First-principles data

With DFT (r2SCAN), we obtain for orthorhombic Fe₄LuGe₂ (Pnnm) a modulus of elasticity in shear of 66 GPa and a Young's modulus of 168 GPa.

Calculations on ScGe(010) on top of MoO₃(100) with r2SCAN+rVV10 (remark: this method failed a lab check: work of separation) yield an ideal work of separation of 2.50 J m⁻².

Calculations on Hf₅Ge₃(101̄0) on top of WO₃(001) with r2SCAN+rVV10 (remark: this method failed a lab check: work of separation) yield an ideal work of separation of 2.77 J m⁻².

With r2SCAN+rVV10 with HSE06 band edges, we obtain for Fm-3m Cu(100) on P21/c Ca3WO6(001) (remark: this method failed a lab check: a barrier's change between two metals on one substrate) an n-SBH of 0.974 eV and a p-SBH of 3.65 eV.

Calculations on PdTe(101̄0) on top of AlAs(110) with r2SCAN+rVV10 (remark: this method failed a lab check: work of separation) yield an ideal work of separation of 0.972 J m⁻².

Calculations on XeF₄(100) on a MoSe₂(0001) substrate with r2SCAN+rVV10 with HSE06 band edges yield a hole barrier from XeF₄ into MoSe₂ of -4.12 eV and an electron barrier from MoSe₂ into XeF₄ of -0.874 eV.

Calculations on F-43m BAs(100) on Pnma PbBr2(100) with r2SCAN+rVV10 yield an ideal work of separation of 1.03 J m⁻², a smallest cross-interface atomic separation of 2.06 angstrom and an interface dipole of -0.383 eV.

With DFT (r2SCAN), we obtain for ScHfZr (Cmcm) a modulus of elasticity in shear of 47 GPa and a Young's modulus of 120 GPa.